Simulation summary

Crystal  Functional  T_des [K]
Pt/Re/Ru(0001), 0 °C  RPBE adsorption energies and vibrations in a desorption rate by detailed balance  265
Pt₃Ge-covered Ru(0001) subjected to −1.5% strain at T = 250 °C  RPBE adsorption energies and vibrations in a desorption rate by detailed balance  205